* GaIn2Sb2As [Imm2, no. 44]: DFT (PBE) min. optical phonon freq. at Γ (imag. as negative) 39.94 1/cm
* Mn4N [P-43m]: MACE-MPA-0 (machine-learned potential) min. optical phonon freq. at Γ (imag. as negative) 63.35 1/cm